We ran r2SCAN meta-GGA on an O vacancy near the interface of a SiO$_2$ layer on the polar faces of GaN (GaN(000-1)/a-SiO$_2$, N face, interface 2, distance 1.4 Å into a-SiO$_2$) (remark: one site in one model; a metastable level in HSE06; the same calculation in HSE06 missed its lab check) and found that its transition level above valence band of GaN (+1/0) is 0.72 eV.

We ran HISS on an interstitial O atom near the interface of Al$_2$SiO$_5$ with GaN(0001) (1.3 Å into the GaN from interface 2, the N face, (000-1), of GaN against Al2SiO5, bonded to 4 Ga at charge +2, bonded to 3 Ga at charge -2) (remark: one site in one model; a metastable level in HSE06; includes a wider rearrangement of the stack; the defect moves or rebonds away from this site; its depth differs with its charge; the same calculation in HSE06 missed its lab check) and found that its transition level above valence band of GaN (+2/+1) is 1.97 eV.

We ran r2SCAN meta-GGA on F on N's site near the interface of Al2O3 on GaN(0001) (4.7 Å into the GaN from interface 1, the Ga face, (0001), of GaN against Al2O3) (remark: one site in one model; the same calculation in HSE06 missed its lab check) and found that its transition level above valence band of GaN (+2/0) is 2.00 eV.

We ran TASK on a Ga dangling bond (backed by three N) with added SH near the interface of HfO2 on GaN(0001) (0.7 Å into the GaN from its (0001) gallium-face interface with HfO$_2$ (interface 1)) (remark: one site in one model; a metastable level in HSE06; a lower structure may be missing; the passivant also bonds to other atoms; its depth differs with its charge; the same calculation in HSE06 missed its lab check) and found that its transition level above valence band of GaN (+2/+1) is 0.88 eV.

When a Si dangling bond (backed by three N) with the Si replaced by As, near the interface of Si$_3$N$_4$ on the polar faces of GaN (GaN(000-1)/a-Si$_3$N$_4$, N face, interface 2, distance 1.0 Å into a-Si$_3$N$_4$) is calculated with HISS (remark: one site in one model; a metastable level in HSE06; the same calculation in HSE06 missed its lab check), the transition level above valence band of GaN (0/-1) is 3.70 eV.

We ran r2SCAN meta-GGA on interstitial H near the pseudomorphic Al$_{0.5}$Ga$_{0.5}$N/GaN(0001) interface (6.3 Å inside the Al$_{0.5}$Ga$_{0.5}$N layer from interface 1, the (0001) Ga-polar face of GaN meeting Al$_{0.5}$Ga$_{0.5}$N, binds 1 Ga + 1 N when charged +1 and 2 Al + 1 Ga when charged -1) (remark: one site in one model; a metastable level in HSE06; the H stays a proton, with its electrons on the stack's own atoms; its depth differs with its charge; the same calculation in HSE06 missed its lab check) and found that its transition level above valence band of GaN (0/-1) is 1.40 eV.

When a single aluminum vacancy near the interface of fully strained Al$_{0.25}$Ga$_{0.75}$N on (0001)-oriented GaN (1.6 Å into Al$_{0.25}$Ga$_{0.75}$N from interface 1, Ga-face (0001) GaN against Al$_{0.25}$Ga$_{0.75}$N, site bonded to 4 N) is calculated with r2SCAN meta-GGA (remark: one site in one model; one charge is only metastable; the defect moves or rebonds away from this site; the same calculation in HSE06 missed its lab check), the transition level above valence band of GaN (+4/+3) is -0.30 eV.